Computed values

[r2SCAN] Ni4PdV in F-43m, No. 216: net moment = 0.1 μB/atom
[r2SCAN] F7Fr3Os in P4/mbm, No. 127: net moment = 0.2 μB/atom
[r2SCAN] CrH6Na2Rb in Pnnm, No. 58: net moment = 0.3 μB/atom
[r2SCAN+rVV10] Na3Cr2TiTe6 in C2/m: net moment = 0.6 μB/atom
[r2SCAN] F6K2Nb in P42/mnm, No. 136: net moment = 0.1 μB/atom
[r2SCAN] Au3NpPd2 in Imm2, No. 44: net moment = 0.0 μB/atom
[r2SCAN] AsBa2Fe4P3 in Amm2, No. 38: net moment = 0.0 μB/atom
[r2SCAN] CsGd(SO4)2 in R32: net moment = 0.6 μB/atom
[r2SCAN] CrFe3Rh4 in P4/mmm, No. 123: net moment = 1.7 μB/atom
[r2SCAN+rVV10] Sr8As2P3 in Cmmm: net moment = 0.1 μB/atom
[r2SCAN] MgPt3Ti2 in Cmmm, No. 65: net moment = 0.0 μB/atom
[r2SCAN] MnCu8Ga2 in C2/m: net moment = 0.0 μB/atom
[r2SCAN+rVV10] S12Ta7 in C2/m, No. 12: net moment = 0.0 μB/atom
[r2SCAN] AgMnSe2 in P-3m1: net moment = 1.0 μB/atom
[r2SCAN] CuRuO4 in P21/c: net moment = 0.0 μB/atom
[r2SCAN+rVV10] VMoS4 in P-6m2: net moment = 0.2 μB/atom